Calculated properties

- C12H6CdF2N2O4 (C2/c, No. 15): r²SCAN+rVV10 (remark: elastically unstable) elastic constant C44 -2.6 GPa, elastic constant C55 28.6 GPa, elastic constant C66 13.6 GPa, elastic constant C15 9.3 GPa, elastic constant C25 -1.0 GPa, elastic constant C35 23.5 GPa
- La2NiPtO6 (C2/m): r²SCAN+U (remark: elastically unstable) elastic constant C44 46.2 GPa, elastic constant C55 67.2 GPa, elastic constant C66 15.4 GPa, elastic constant C15 0.0 GPa, elastic constant C25 -23.7 GPa, elastic constant C35 -29.3 GPa
- C4H6ON2S2 (P-1): r²SCAN+rVV10 elastic constant C45 -0.1 GPa, elastic constant C46 -0.8 GPa, elastic constant C56 -5.1 GPa
- SrSi(BO3)2 (R-3, No. 148): DFT (r2SCAN) elastic constant C15 -29.4 GPa
- La6As5Te (C2/m): r²SCAN+rVV10 elastic constant C46 20.3 GPa
- intermetallic MgZrRhPd (F-43m, No. 216): DFT (r2SCAN) elastic constant C11 146 GPa, elastic constant C12 146 GPa, elastic constant C44 59.4 GPa
- (ClO2)BF4 (Cc, No. 9): r²SCAN+rVV10 elastic constant C46 -0.1 GPa
- intermetallic VMn3Ru4 (Pmmm, No. 47): DFT (r2SCAN) elastic constant C11 328 GPa, elastic constant C12 163 GPa, elastic constant C13 169 GPa, elastic constant C22 379 GPa, elastic constant C23 98.5 GPa, elastic constant C33 377 GPa